- Ag₃V₄O₁₂ in P2/c: DFT-r2SCAN (remark: the magnetic order is undecided) largest atomic moment 0.45 μB, magnetisation 0.04 T, lead of parallel spins over the best other order -1 meV per magnetic atom
- Bi₂Al₄O₉ in Pbam: DFT-r2SCAN electronic permittivity by r2SCAN 3.95
- Lu3Os2Ga9 in Immm: DFT-r2SCAN volume 17.1 Å³/atom
- rock-salt ScBi: DFT-r2SCAN density 7.77 g/cm³, cohesive energy 4.00 eV/atom, states at Fermi level 0.154 per eV per atom
- Mn₃O₂F₄ in P4₂/mnm: r2SCAN+U formation energy -2.55 eV/atom
- Li₃Nd₃W₂O₁₂ in Ia-3d: DFT-r2SCAN formation energy -2.96 eV/atom
- wurtz-stannite Ag₂CdGeS₄, (230) face: DFT-r2SCAN (remark: perhaps lowered by a distortion) surface energy 0.30 J/m2
- N₆S₅ in C2/c: DFT-r2SCAN volume 16.8 Å³/atom
- YPS in Pnma: r2SCAN+rVV10 volume 19.8 Å³/atom
- bismutocolumbite (BiNbO₄): the Bethe-Salpeter equation (on r2SCAN's bands) binding energy of the lowest singlet exciton by the Bethe-Salpeter equation 0.558 eV, height of the first bright exciton above the lowest singlet 109 meV, separation of the lowest singlet from the first that isn't dark 0.000 meV
- Sr₄Ti₃O₁₀ in I4/mmm, In_Ti center: r2SCAN, against HSE06's band edges defect's acceptor level, above the valence-band top 0.48 eV, defect's deepest level, from the nearer band edge 0.48 eV
- Au₆InAl₂ in C2/c, (10-1) face: DFT-r2SCAN surface energy 0.79 J/m2